Computed values

Q: What does rev-vdW-DF2 with HSE06 band edges give for interstitial C in Al4Sb3As [P-43m] (an ordered alloy, with the pure elements as reservoirs) (remark: a lower state may be missing; not checked against measurements)?
A: The formation energy with Fermi level in mid gap is 3.69 eV and the most stable charge with Fermi level in mid gap is 0.00 e.